Relaxed structures from a DFT study of B on C's site near the interface of SiO2 on the polar faces of 4H-SiC

They can include metastable forms and reference structures, such as a clean host or a free molecule. Learned potentials proposed many of the starting structures, and made any amorphous part.

A periodic cell (BC181H16O126Si240, charge -1), relaxed in HSE06:
564
Lattice="10.6704 11.089 0 -11.524 11.089 0 -0.8096 0.6209 25.9901" pbc="T T T"
C 4.058 4.633 0.513
C 3.631 15.723 0.512
C 3.166 7.623 0.637
C 2.739 18.713 0.637
C 0.969 5.3 0.734
C -4.943 6.863 0.713
C 6.153 6.862 0.713
C -2.826 9.031 0.712
C 8.271 9.031 0.712
C -3.562 12.136 0.742
C 7.536 12.135 0.744
C -6.591 12.722 0.658
C 4.507 12.722 0.659
C 0.542 16.388 0.733
C 1.885 2.38 0.773
C -1.084 3.052 0.805
C -1.914 6.067 0.815
C 0.181 8.289 0.814
C -5.793 9.817 0.791
C 5.304 9.817 0.791
C -8.781 10.56 0.773
C 2.317 10.56 0.771
C -0.674 11.202 0.778
C 10.423 11.201 0.783
C 1.459 13.469 0.772
C -1.51 14.14 0.801
C -4.493 14.979 0.789
C 6.605 14.979 0.789
C -2.34 17.156 0.813
C -0.246 19.378 0.815
Si 2.75 5.851 1.182
Si -7.898 13.986 1.245
Si 3.2 13.986 1.244
Si 2.324 16.94 1.181
Si -6.223 8.086 1.342
Si 4.873 8.086 1.342
Si -4.065 10.327 1.282
Si 7.032 10.326 1.283
Si -5.79 16.218 1.304
Si 5.308 16.218 1.303
Si 0.606 3.579 1.4
Si -2.362 4.32 1.402
Si -0.227 6.584 1.447
Si -3.245 7.322 1.358
Si 1.893 8.818 1.354
Si -1.117 9.5 1.388
Si -7.064 11.043 1.373
Si 4.033 11.043 1.373
Si -10.066 11.75 1.395
Si 1.032 11.75 1.393
Si -4.928 13.264 1.362
Si 6.169 13.264 1.363
Si 0.18 14.668 1.397
Si -2.788 15.409 1.4
Si -0.654 17.673 1.446
Si -3.672 18.41 1.358
Si 1.466 19.907 1.355
Si -1.545 20.587 1.389
Si -1.892 12.454 1.509
Si 9.205 12.454 1.512
C 2.749 5.842 3.129
C 2.323 16.931 3.129
C -3.223 7.319 3.238
C -6.221 8.072 3.222
C 4.875 8.072 3.222
C 1.904 8.805 3.238
C -4.064 10.313 3.197
C 7.033 10.313 3.197
C -7.063 11.036 3.248
C 4.033 11.036 3.247
C -4.931 13.24 3.244
C 6.166 13.24 3.244
C -7.905 13.987 3.168
C 3.193 13.987 3.167
C -5.798 16.2 3.2
C 5.299 16.2 3.2
C -3.65 18.408 3.237
C 1.477 19.894 3.239
C 0.618 3.608 3.273
C -2.363 4.357 3.27
C -0.223 6.571 3.296
C -1.099 9.521 3.265
C -10.056 11.757 3.27
C 1.041 11.757 3.268
C -1.923 12.477 3.34
C 9.174 12.477 3.342
C 0.191 14.697 3.27
C -2.79 15.446 3.269
C -0.649 17.66 3.296
C -1.526 20.609 3.267
Si 2.341 4.126 3.828
Si 4.446 6.341 3.828
Si -4.507 8.572 3.84
Si 6.589 8.572 3.84
Si -6.216 14.476 3.849
Si 4.881 14.476 3.849
Si 1.913 15.214 3.827
Si 4.02 17.43 3.828
Si 0.209 1.895 3.929
Si -0.654 4.844 3.899
Si -3.662 5.595 3.859
Si 1.496 7.072 3.857
Si -1.517 7.804 3.894
Si -7.492 9.307 3.871
Si 3.605 9.307 3.872
Si 0.617 10.026 3.887
Si -2.373 10.75 3.905
Si 8.724 10.75 3.906
Si -5.354 11.518 3.867
Si 5.742 11.518 3.868
Si -8.34 12.268 3.863
Si 2.757 12.268 3.863
Si -0.217 12.984 3.928
Si -3.227 13.722 3.896
Si 7.87 13.722 3.897
Si -1.08 15.932 3.898
Si -4.089 16.684 3.859
Si 1.069 18.16 3.857
Si -1.945 18.892 3.894
Si 0.19 21.114 3.887
C 2.343 4.126 5.735
C -3.657 5.596 5.746
C 4.451 6.343 5.727
C 1.493 7.073 5.747
C -4.509 8.566 5.735
C 6.588 8.566 5.734
C -6.213 14.47 5.745
C 4.884 14.47 5.744
C 1.915 15.215 5.733
C -4.084 16.685 5.746
C 4.025 17.433 5.728
C 1.066 18.162 5.748
C 0.2 1.897 5.798
C -0.656 4.85 5.772
C -1.514 7.808 5.771
C -7.491 9.304 5.761
C 3.606 9.304 5.76
C 0.62 10.03 5.775
C -2.375 10.754 5.781
C 8.723 10.754 5.78
C -5.356 11.505 5.755
C 5.741 11.506 5.754
C -8.341 12.262 5.761
C 2.756 12.263 5.759
C -0.228 12.987 5.796
C -3.229 13.721 5.772
C 7.869 13.721 5.771
C -1.083 15.938 5.772
C -1.941 18.896 5.772
C 0.193 21.118 5.776
Si 0.639 3.629 6.384
Si -2.371 4.361 6.375
Si 2.762 5.845 6.386
Si -0.216 6.579 6.373
Si -3.234 7.328 6.364
Si -6.213 8.066 6.372
Si 4.882 8.067 6.372
Si 1.907 8.797 6.392
Si -1.087 9.532 6.402
Si -4.083 10.277 6.398
Si 7.014 10.278 6.398
Si -7.061 11.026 6.392
Si 4.035 11.026 6.396
Si -10.043 11.757 6.406
Si 1.054 11.758 6.406
Si -1.946 12.484 6.388
Si 9.15 12.484 6.389
Si -4.94 13.226 6.379
Si 6.158 13.226 6.38
Si -7.912 13.982 6.389
Si 3.184 13.982 6.389
Si 0.213 14.717 6.383
Si -2.798 15.45 6.375
Si -5.797 16.201 6.362
Si 5.301 16.2 6.362
Si 2.335 16.932 6.384
Si -0.644 17.667 6.373
Si -3.662 18.417 6.364
Si 1.48 19.887 6.391
Si -1.515 20.62 6.401
C -2.366 4.359 8.247
C -0.212 6.583 8.244
C -3.236 7.335 8.235
C -2.794 15.447 8.248
C -5.799 16.202 8.24
C 5.299 16.203 8.239
C -0.639 17.672 8.244
C -3.664 18.423 8.234
C 0.645 3.63 8.257
C 2.759 5.843 8.279
C -6.211 8.065 8.262
C 4.885 8.063 8.259
C -9.19 8.798 8.277
C 1.906 8.796 8.274
C -1.086 9.537 8.281
C -4.084 10.28 8.285
C 7.015 10.281 8.28
C -7.063 11.022 8.284
C 4.033 11.022 8.283
C -10.045 11.76 8.291
C 1.05 11.762 8.286
C -1.948 12.481 8.256
C 9.149 12.481 8.255
C -4.945 13.216 8.257
C 6.155 13.217 8.253
C -7.911 13.975 8.284
C 3.184 13.978 8.279
C 0.218 14.718 8.257
C 2.332 16.932 8.277
C -1.512 20.625 8.28
Si -1.058 3.106 8.849
Si -1.934 6.117 8.823
Si -1.483 14.195 8.849
Si -4.534 14.948 8.834
Si 6.564 14.947 8.835
Si -2.363 17.206 8.823
Si 1.053 5.348 8.912
Si -4.933 6.832 8.887
Si -7.908 7.566 8.915
Si 3.189 7.569 8.92
Si 0.2 8.303 8.904
Si -2.799 9.047 8.904
Si -5.788 9.784 8.921
Si 5.31 9.783 8.922
Si -8.766 10.524 8.915
Si 2.327 10.523 8.918
Si -11.763 11.267 8.908
Si -0.662 11.268 8.911
Si -3.65 12.008 8.915
Si 7.445 12.007 8.917
Si -6.642 12.742 8.939
Si 4.455 12.745 8.941
Si -9.615 13.492 8.925
Si 1.484 13.49 8.928
Si -7.491 15.699 8.918
Si 3.606 15.697 8.918
Si 0.626 16.435 8.911
Si -5.362 17.922 8.89
Si -0.229 19.39 8.9
Si -3.229 20.137 8.903
C -1.044 3.093 10.704
C -1.934 6.123 10.666
C -1.473 14.183 10.705
C -4.543 14.935 10.68
C 6.558 14.939 10.679
C -2.362 17.21 10.667
C 1.051 5.343 10.816
C -4.93 6.832 10.779
C -7.903 7.57 10.815
C 3.192 7.568 10.82
C 0.192 8.295 10.787
C -2.801 9.047 10.794
C -5.788 9.784 10.821
C 5.316 9.777 10.805
C -8.769 10.526 10.799
C 2.314 10.522 10.786
C -11.765 11.274 10.795
C -0.671 11.277 10.796
C -3.649 12.011 10.819
C 7.451 12.012 10.82
C 4.454 12.751 10.846
C -9.617 13.499 10.826
C 1.481 13.5 10.827
C -7.487 15.698 10.819
C 3.611 15.703 10.817
C 0.624 16.431 10.816
C -5.359 17.917 10.781
C -0.23 19.383 10.785
C -3.225 20.133 10.79
C -6.646 12.739 10.863
Si -2.366 4.356 11.087
Si -2.793 15.444 11.087
Si -5.326 5.092 11.384
Si -0.258 6.564 11.396
Si -3.214 7.3 11.384
Si -9.199 8.8 11.413
Si 1.897 8.804 11.429
Si -1.08 9.545 11.396
Si -4.077 10.28 11.436
Si 7.016 10.278 11.441
Si -10.054 11.766 11.404
Si 1.048 11.765 11.418
Si -4.92 13.252 11.445
Si -5.753 16.182 11.387
Si 2.338 16.934 11.45
Si -0.685 17.649 11.393
Si -3.644 18.39 11.384
Si -1.51 20.63 11.392
Si -1.514 1.425 11.452
Si 0.601 3.623 11.454
Si 2.763 5.846 11.454
Si -6.195 8.06 11.46
Si 4.9 8.066 11.472
Si -7.076 10.998 11.476
Si 4.019 10.999 11.491
Si -1.94 12.514 11.45
Si 6.173 13.253 11.452
Si -7.925 13.992 11.496
Si 3.176 13.99 11.504
Si 0.177 14.708 11.458
C -2.351 4.345 12.807
C -2.789 15.428 12.808
C -5.278 5.086 13.261
C -0.29 6.525 13.293
C -3.194 7.27 13.276
C -9.215 8.8 13.284
C 1.855 8.768 13.297
C -1.08 9.561 13.264
C -4.079 10.278 13.323
C 7.055 10.274 13.318
C -10.047 11.767 13.259
C 1.016 11.786 13.271
C -5.706 16.156 13.265
C -0.714 17.621 13.29
C -3.623 18.356 13.276
C -1.493 20.642 13.257
C -1.511 1.453 13.422
C 0.563 3.625 13.404
C 2.781 5.849 13.353
C 4.922 8.021 13.405
C -6.177 8.056 13.399
C -7.077 10.979 13.398
B 4.015 10.977 13.448
C -1.963 12.545 13.418
C -4.908 13.261 13.373
C 6.218 13.289 13.376
C 0.128 14.718 13.408
C 2.351 16.963 13.351
C -7.943 14.007 13.454
C 3.14 14.052 13.455
Si -0.904 4.795 13.838
Si -3.457 5.436 13.782
Si -1.498 7.816 13.838
Si -1.334 15.881 13.836
Si -3.889 16.526 13.783
Si -1.93 18.902 13.837
Si -2.74 2.889 13.861
Si -6.543 6.298 13.912
Si 4.555 6.285 13.917
Si 1.413 7.061 13.895
Si 6.658 8.532 13.949
Si -10.474 10.045 13.875
Si 0.631 10.054 13.883
Si -2.369 10.775 13.921
Si 8.74 10.768 13.919
Si -3.177 13.971 13.863
Si 4.919 14.501 13.948
Si 0.991 18.168 13.885
Si 0.222 1.873 13.984
Si 2.244 4.193 14.035
Si -4.432 8.524 13.952
Si -7.54 9.214 14.025
Si -5.355 11.516 13.96
Si 5.774 11.53 13.978
Si -8.363 12.236 13.953
Si 2.715 12.275 13.99
Si -0.229 12.962 13.99
Si -6.177 14.496 13.952
Si 1.815 15.299 14.03
Si 3.544 9.188 14.062
C -2.373 4.41 15.123
C -2.81 15.494 15.123
H 1.257 7.093 15.346
H 0.829 18.247 15.332
O -6.307 6.165 15.542
O -1.558 7.942 15.469
O -10.418 10.212 15.52
O 0.691 10.231 15.527
O -1.985 19.026 15.468
O 0.426 1.654 15.646
O 4.771 6.128 15.551
O -4.105 8.56 15.584
O 6.993 8.56 15.583
O -7.771 8.943 15.645
O -2.367 10.512 15.553
O 8.76 10.505 15.551
O -5.464 11.535 15.579
O 5.816 11.565 15.608
O -8.571 12.119 15.584
O 2.443 12.264 15.633
O -6.013 14.695 15.585
O 5.087 14.722 15.58
O 1.553 15.59 15.648
O 1.992 4.467 15.655
O 3.283 8.819 15.67
O -0.089 12.732 15.656
Si -2.609 9.002 16.115
Si -3.037 20.089 16.111
H -2.391 4.45 16.208
Si -9.994 11.632 16.207
Si 1.063 11.665 16.223
H -2.827 15.533 16.208
Si -6.353 15.974 16.513
Si 4.756 16.002 16.504
H -0.699 1.756 17.088
Si 2.391 5.094 17.101
Si -8.029 8.248 17.101
Si 3.05 8.203 17.142
Si -5.321 11.842 17.142
H -1.169 12.823 17.064
Si 1.968 16.229 17.081
O 2.005 17.845 17.081
O 2.424 6.703 17.157
Si 5.826 11.851 17.164
O -4.094 12.868 17.335
O 7.024 12.903 17.404
O -7.652 15.613 17.406
O 3.448 15.669 17.393
O -4.828 5.273 17.641
O -5.271 16.346 17.65
O -2.346 8.945 17.685
O -6.654 12.557 17.74
O 4.467 12.554 17.727
O -2.78 20.032 17.682
O -6.577 8.189 17.793
O 4.509 8.183 17.834
O -9.871 11.495 17.81
O 1.187 11.483 17.825
O -5.054 10.412 17.866
O 6.057 10.415 17.898
O -1.526 12.642 17.945
O -1.062 1.549 17.959
O -9.024 9.098 18.056
O 2.053 9.073 18.083
O 1.494 4.526 18.323
O 1.079 15.688 18.321
Si -2.932 13.25 18.387
Si 8.212 13.264 18.417
O -2.332 3.796 18.53
O -2.825 14.872 18.515
Si -5.53 9.066 18.634
O -2.136 6.493 18.738
Si 5.56 9.073 18.656
O -2.589 17.576 18.714
Si -2.712 7.997 18.933
Si -9.618 10.324 18.928
Si 1.462 10.314 18.933
Si -3.146 19.086 18.93
O -4.323 8.069 19.024
Si -6.977 13.299 19.148
Si 4.12 13.307 19.12
O -4.753 19.167 19.053
Si -5.222 5.036 19.233
Si -5.664 16.121 19.244
O -8.539 13.668 19.321
O 2.558 13.696 19.259
O -6.056 14.57 19.432
O 5.041 14.579 19.409
Si -2.393 5.084 19.505
Si -2.846 16.168 19.485
Si 1.458 14.803 19.637
Si 1.875 3.688 19.665
H -6.263 5.942 19.708
O 0.06 10.019 19.672
H -6.714 17.02 19.712
O -0.353 21.124 19.661
O -3.356 12.555 19.787
O 7.788 12.572 19.816
O -6.232 9.537 19.998
O 4.858 9.554 20.017
O -3.881 5.224 20.124
O -8.577 10.657 20.148
O -4.322 16.321 20.129
O 0.519 3 20.221
O 2.503 10.664 20.151
O 0.098 14.109 20.178
O -2.077 8.619 20.267
O -6.542 12.235 20.274
O 4.526 12.256 20.27
O -2.477 19.7 20.253
O -1.752 15.947 20.647
O -1.321 4.857 20.687
Si -7.031 10.756 20.664
Si 4.048 10.775 20.666
Si -1.018 9.696 20.824
Si -1.428 20.783 20.815
O 2.425 4.658 20.873
O 2.011 15.743 20.868
Si -0.515 3.603 21.323
O -1.852 10.988 21.327
O 9.262 10.979 21.338
Si -2.852 12.263 21.285
Si 8.265 12.258 21.312
Si -0.943 14.695 21.282
O -1.981 13.558 21.735
O -1.545 2.463 21.785
O 1.055 6.702 21.767
O 0.636 17.785 21.761
O -0.256 9.01 22.08
O -0.661 20.095 22.066
Si 1.659 5.252 22.178
O -6.576 10.682 22.219
O 4.505 10.708 22.222
O -4.175 12.037 22.214
O 6.929 12.025 22.221
Si 1.234 16.331 22.168
O 0.423 4.226 22.509
O -0.011 15.309 22.479
Si 0.193 7.635 22.768
Si -0.225 18.719 22.761
Si -5.473 11.532 23.066
Si 5.622 11.534 23.069
O -1.123 6.787 23.226
O -1.543 17.876 23.222
O 2.546 5.507 23.508
O 2.111 16.582 23.506
O -6.304 12.657 23.844
O 4.808 12.667 23.855
O 0.724 19.007 24.047
O -2.265 4.46 24.131
O 1.144 7.921 24.052
O -2.69 15.551 24.128
O -7.41 14.789 24.241
O 3.69 14.789 24.244
O -6.024 5.996 24.325
O -7.164 8.187 24.287
O -4.424 8.25 24.304
O 3.932 8.182 24.287
O 6.157 10.647 24.296
O -4.93 10.655 24.297
O -1.767 13.121 24.338
O -6.445 17.083 24.329
O -4.849 19.336 24.305
O -1.329 2.036 24.353
O -8.719 10.117 24.352
O 2.378 10.115 24.352
O -2.386 10.379 24.36
O -11.1 11.245 24.357
O 0 11.253 24.353
O -8.899 12.671 24.385
O 2.206 12.669 24.383
O -2.819 21.474 24.361
Si -1.504 5.875 24.495
Si -1.928 16.965 24.492
Si -7.843 16.265 24.617
Si 3.251 16.264 24.616
Si -5.782 7.517 24.838
Si 5.316 7.516 24.839
Si -8.659 8.563 24.779
Si 2.437 8.562 24.78
Si -3.784 9.678 24.849
Si 7.309 9.678 24.85
Si -7.446 13.293 24.764
Si 3.656 13.294 24.767
Si -9.6 11.322 24.923
Si 1.5 11.323 24.921
Si -1.465 11.63 24.908
Si 9.632 11.629 24.914
Si -2.297 3.123 25.075
Si -2.726 14.211 25.07
O -0.098 5.665 25.314
O -0.523 16.754 25.312
O -2.542 6.763 25.374
O -4.077 13.234 25.357
O 7.026 13.231 25.359
O -2.965 17.853 25.372
H 0.992 3.01 25.67
H -0.648 8.865 25.711
H -6.633 10.449 25.689
H 4.464 10.449 25.689
H 0.568 14.099 25.668
H -5.273 15.587 25.685
H 5.826 15.586 25.685
H -1.075 19.954 25.711
